## gas-phase reaction ZrCl3(StBu) → ZrCl3 + StBu
ωB97M(2)//PBE0-D3(BJ) results
remark: not checked against measurements
bond dissociation enthalpy, ΔH_298: 352.8 kJ/mol

## gas-phase reaction Cu(nacnac)2 → Cu(nacnac) + nacnac, nacnac: N,N'-dimethyl-2,4-pentanediiminato
PBE0-D3(BJ) results
Cu-N bond length to the leaving ligand in the reactant: 1.953 Å
total Mayer-Wiberg bond order to the leaving ligand: 0.65
net charge on the dissociating ligand in the undissociated reactant from Bader analysis: -0.54 e
electronic dissociation energy to unrelaxed fragments: 365 kJ/mol

## aqueous-phase conversion of [WOCl(OH)<sub>2</sub>(H<sub>2</sub>O)<sub>2</sub>] to [WOCl<sub>2</sub>(OH)(H<sub>2</sub>O)<sub>2</sub>] with uptake of Cl⁻ and H⁺ and release of H<sub>2</sub>O
r²SCAN-D4/SMD//B3LYP-D4 with no outer waters and a literature proton hydration energy results
remark: not checked against measurements, and ωB97M-V/SMD's mean absolute error on binding constants is 8.1 log units
log K at 25 °C: 6.6

## O_S defect in a free-standing GaS monolayer
r²SCAN+rVV10 results
remark: not checked against measurements
zero-charge formation energy from gaseous O<sub>2</sub> and α-S: -1.39 eV

## strontium interstitial in amorphous SiO<sub>2</sub>, charge state q = 0, lowest-energy site per supercell, averaged over supercells
r2SCAN results
remark: this method missed its lab check; a learned potential made the glass
d<sub>min</sub>(Sr–X), X = any neighbouring atom: 2.22 Å

## free pair of neutral helium and magnesium atoms, spin-polarized (unrestricted), lowest state found
scalar-relativistic r²SCAN results
⟨S²⟩ at 2 Å: 0.00
⟨S²⟩ at 2.2 Å: 0.00
⟨S²⟩ at 2.4 Å: 0.00
⟨S²⟩ at 2.6 Å: 0.00
⟨S²⟩ at 2.8 Å: 0.00
⟨S²⟩ at 3 Å: 0.00

## the gas-phase oxidative addition Ni(CO)3 + NH3 → NiH(NH2)(CO)3
CCSD(T)//ωB97X-D3(BJ) results
remark: the same calculation in ωB97M-V missed its lab check on transition metals' reaction enthalpies; a large T1 diagnostic; a species has a lower, rearranged form
ΔH of reaction at 298 K: 127.6 kJ/mol

## diamond (C), interstitial carbon, charge-state-specific ground-state geometry
r2SCAN results
lowest principal value of the force dipole tensor at defect charge q = +1, Fermi level at the top of the valence band (positive when it dilates the crystal): 9.8 eV
second-largest principal value of the elastic dipole tensor P<sub>ij</sub> at q = +1 with the Fermi level at the valence band edge (positive sign for expansion): 25.3 eV
highest principal component of the elastic dipole tensor, P<sub>max</sub> (charge state +1, Fermi level at the valence band maximum, positive for expansion of the host): 55.1 eV